First-principles data

GGA-PBEsol gives IrIn2 intermetallic (space group P-62m, hexagonal) an elastic constant C33 of 113.6 GPa, an elastic constant C44 of 56.05 GPa, a Poisson's ratio (Hill average) of 0.366, a longitudinal speed of sound in a polycrystal of 3.753 km/s, a transverse speed of sound in a polycrystal of 1.724 km/s and an elastic Debye temperature of 216.7 K.
GGA-PBEsol gives Hf4CN2 (space group I4/mmm) an elastic constant C33 of 394.3 GPa, an elastic constant C44 of 131.4 GPa, a Poisson's ratio (Hill average) of 0.268, a longitudinal speed of sound in a polycrystal of 5.419 km/s, a transverse speed of sound in a polycrystal of 3.051 km/s and an elastic Debye temperature of 426.4 K.
GGA-PBEsol predicts that the cesium lithium selenide CsLiSe (space group P-6m2, hexagonal) has an elastic constant C33 of 43.29 GPa, an elastic constant C44 of 12.14 GPa, a Poisson's ratio (Hill average) of 0.243, a longitudinal speed of sound in a polycrystal of 3.183 km/s, a transverse speed of sound in a polycrystal of 1.854 km/s and an elastic Debye temperature of 197.4 K.
HSE predicts that Zr6PtAl2 intermetallic (space group P-62m, hexagonal) has an elastic constant C33 of 191.4 GPa, an elastic constant C44 of 62.83 GPa, a Poisson's ratio (Hill average) of 0.283, a longitudinal speed of sound in a polycrystal of 5.285 km/s, a transverse speed of sound in a polycrystal of 2.909 km/s and an elastic Debye temperature of 350.5 K.
HSE03 predicts that CaCu2AgZn2 intermetallic (space group P-3m1, trigonal) has an elastic constant C33 of 70.60 GPa, an elastic constant C44 of 26.05 GPa, a Poisson's ratio (Hill average) of 0.271, a longitudinal speed of sound in a polycrystal of 4.037 km/s, a transverse speed of sound in a polycrystal of 2.262 km/s and an elastic Debye temperature of 286.2 K.
rev-vdW-DF2 gives Pt3S2Se4 (space group P-3m1, trigonal) an elastic constant C33 of 31.91 GPa, an elastic constant C44 of 31.93 GPa and a Poisson's ratio (Hill average) of 0.224.
PBEsol+D3 predicts that ZnSb2S (space group R3m, rhombohedral) has an elastic constant C33 of 62.07 GPa, an elastic constant C44 of 11.16 GPa and a Poisson's ratio (Hill average) of 0.325.
optPBE-vdW predicts that TaWRu4Pt2 intermetallic (space group I4/mmm, tetragonal) has an elastic constant C33 of 427.8 GPa, an elastic constant C44 of 221.7 GPa, a Poisson's ratio (Hill average) of 0.250, a longitudinal speed of sound in a polycrystal of 5.683 km/s, a transverse speed of sound in a polycrystal of 3.282 km/s and an elastic Debye temperature of 440.1 K.
GGA-PBEsol gives Mo2W7 intermetallic (space group P-3m1, trigonal) an elastic constant C33 of 523.5 GPa, an elastic constant C44 of 158.7 GPa, a Poisson's ratio (Hill average) of 0.288, a longitudinal speed of sound in a polycrystal of 5.461 km/s, a transverse speed of sound in a polycrystal of 2.981 km/s and an elastic Debye temperature of 396.1 K.
GGA-PBEsol predicts that TaHfSi2P2 (space group P4mm, tetragonal) has an elastic constant C33 of 373.4 GPa, an elastic constant C44 of 51.45 GPa, a Drude plasma energy (mean over directions) of 3.960 eV, a Drude plasma energy (in the basal plane) of 4.600 eV, a Drude plasma energy (along c) of 2.172 eV and a resistivity times mean free path, ρλ (mean over directions) of 22.00 10⁻¹⁶ Ω m².
GGA-PBEsol gives the barium platinum tin germanide BaPtSnGe2 (space group I4mm, tetragonal) an elastic constant C33 of 128.5 GPa, an elastic constant C44 of 39.53 GPa, a Drude plasma energy (mean over directions) of 4.858 eV, a Drude plasma energy (in the basal plane) of 5.220 eV, a Drude plasma energy (along c) of 4.037 eV and a resistivity times mean free path, ρλ (mean over directions) of 16.94 10⁻¹⁶ Ω m².
GGA-PBEsol predicts that InGa3P2As2 (space group P-4m2, tetragonal) has an elastic constant C33 of 112.2 GPa, an elastic constant C44 of 51.28 GPa, a Poisson's ratio (Hill average) of 0.261, a Vickers hardness (empirical estimate) of 6.200 GPa, a longitudinal speed of sound in a polycrystal of 5.077 km/s and a transverse speed of sound in a polycrystal of 2.888 km/s.
GGA-PBEsol predicts that Co2AgSn4 intermetallic (space group R-3m, rhombohedral) has an elastic constant C33 of 175.3 GPa, an elastic constant C44 of 53.76 GPa, a Poisson's ratio (Hill average) of 0.310, a longitudinal speed of sound in a polycrystal of 4.338 km/s, a transverse speed of sound in a polycrystal of 2.275 km/s and an elastic Debye temperature of 283.3 K.
GGA-PBEsol gives MoPd5 intermetallic (space group P-62m, hexagonal) an elastic constant C33 of 398.6 GPa, an elastic constant C44 of 40.42 GPa, a Drude plasma energy (mean over directions) of 3.107 eV, a Drude plasma energy (in the basal plane) of 3.119 eV, a Drude plasma energy (along c) of 3.084 eV and a resistivity times mean free path, ρλ (mean over directions) of 12.63 10⁻¹⁶ Ω m².
CAM-B3LYP gives YGe2NbO8 (space group I-4) an elastic constant C33 of 283.0 GPa, an elastic constant C44 of 70.90 GPa, a Poisson's ratio (Hill average) of 0.314, a longitudinal speed of sound in a polycrystal of 7.586 km/s, a transverse speed of sound in a polycrystal of 3.950 km/s and an elastic Debye temperature of 599.7 K.
GGA-PBEsol predicts that WPd3In2 intermetallic (space group P4/mmm, tetragonal) has an elastic constant C33 of 208.0 GPa, an elastic constant C44 of 72.74 GPa, a Poisson's ratio (Hill average) of 0.360, a longitudinal speed of sound in a polycrystal of 4.435 km/s, a transverse speed of sound in a polycrystal of 2.073 km/s and an elastic Debye temperature of 274.3 K.